Computed values

Crystal	Case	Functional	Result
reactant adduct of the vapor-phase abstraction step GeCl₂ + H → GeCl + HCl	doublet	ωB97X-D3(BJ)	Ge–Cl distance (bond broken in the reaction) 2.14 Å; germanium-chlorine bond order from Mayer analysis for the bond that the reaction breaks 1.08; H–Cl distance (bond formed in the reaction) 3.00 Å; Mayer bond order (MBO) of the H–Cl bond created during the reaction 0.02
gaseous GeCl2(PH3)	name: dichloro(phosphine)germanium	ωB97X-D3(BJ)	germanium–chlorine distance (centre to ligand) 2.241 Å; Ge–P separation 2.538 Å; Cl–Ge–Cl interatomic angle 99 deg; Cl–Ge–P valence angle 83 deg
gaseous GeCl3⁻	singlet, anion of: trichlorogermyl radical	ωB97X-D3(BJ)	germanium–chlorine distance (centre to ligand) 2.289 Å; Cl–Ge–Cl interatomic angle 97 deg
gaseous GeCl(OiPr)3	-	PBE0-D3(BJ)	r(Ge-Cl) between the central atom and the ligand 2.155 Å; r(Ge-O) between the central atom and the ligand 1.739 Å; central Ge atomic charge from intrinsic atomic orbitals 1.50 e; Bader partial charge on the Ge centre 2.38 e